DFT results

Calculations on V2Fe [P-3m1] with PET-OMat-S (machine-learned potential) yield a formation energy from the elements of -0.2 eV per atom.

With DFT-r2SCAN, we obtain for YNbSe4 [I41/a] (at 6 GPa) a computed Eg^dir of 0.577 eV.

With DFT-r2SCAN, we obtain for LaNiO2 [P4/mmm] (at 15 GPa) an atomic volume of 12 A^3/atom.

Calculations on monoclinic K4 Pt2 Se1 Te3 [Cm] (biaxially strained by +0.8% in the (100) plane) with AM05 yield a computed Eg^dir of 1.049 eV.

With MACE-MPA-0 (machine-learned potential), we obtain for Ta4Co3 [P6/mmm] (remark: without LO-TO splitting) a top zone-centre optical mode of 258 cm^-1.

With DFT-r2SCAN, we obtain for Pb2GeHgTe4 [Cmmm] an atomic volume of 31 A^3/atom.

With rev-vdW-DF2, we obtain for 1T-HfTe2 [P-3m1] (+1.6% uniaxial strain along [11-20]) an atomic volume of 30 A^3/atom.

Calculations on hexagonal Ga2 La1 [P6/mmm] (+2% [1-100] uniaxial strain, lateral dimensions fixed) with DFT-HSE06 yield a mean density of states in a window of roughly ±0.2 eV centred on EF of 0.397 states/eV per atom, a ⟨vF⟩ of 6.238 10⁵ m/s, a strain-induced change in total energy of 4.971 meV per atom and a uniaxial stress (tension positive) of 3.244 GPa.

Calculations on triclinic C6H28N6S6Si2 [P-1] with DFT-HSE06 yield a computed Eg^dir of 4.510 eV.

With DFT-r2SCAN, we obtain for trigonal Ge1 W2 [P-31m] a crystal density of 13.09 g/cm3, an avg. NN distance rNN of 2.449 Å, a cell length a of 5.720 Å and an average nearest-neighbor distance at the 6-coordinate Ge site of 2.564 Å.

Calculations on Sc2PtGa [P4/mmm] with DFT-PBEsol yield a lowest zone-center optical phonon frequency (negative if imaginary) of 92.26 cm^-1.

With DFT-HSE06, we obtain for orthorhombic Mo1 Ti1 V2 [Immm] (constrained to the TiV2Cr lattice) a computed band gap of 0.0 eV.

Calculations on RuAl2 [Fm-3m] with MACE-MPA-0 (machine-learned potential) yield a formation energy from the elements of -0.3 eV per atom.

With PET-OMAD-S (machine-learned potential), we obtain for tetragonal Br5 Cl1 Hf1 Rb2 [I4mm] an atomic volume of 32 A^3/atom.

With DFT (LDA), we obtain for rhombohedral C1 Ge8 Si1 [R3m] a computed band gap of 0.0 eV.

With DFT-PBEsol, we obtain for tetragonal F8 K2 La1 Lu1 [P4/mmm] a computed Eg^dir of 6.311 eV.